Simulation summary

When MoCl5 on clean monoclinic HfO2(-111) (coverage 0.76 per nm², intact) is calculated with r²SCAN+rVV10 (remark: at best metastable, as a reacted form is lower in r2SCAN+rVV10), the shortest Cl(adsorbate)-Hf(surface) bond length is 2.64 Å, the shortest Mo(adsorbate)-O(surface) bond length is 1.80 Å and the largest change in Mo-Cl bond length on adsorption is 0.260 Å.